crystal, case, method, remark, ε∞ (E ⊥ c), high-frequency relative permittivity ε_∞ along c
"Mg and Si co-doped wurtzite GaN (8.33% and 8.33% of cation sites, respectively)", "(0001) growth plane, +2% biaxial strain, disorder represented by a single quasi-random Ga₄₀Mg₄Si₄N₄₈ supercell", PBEsol, the same calculation in r2SCAN+rVV10 missed its lab check, 5.85, 5.92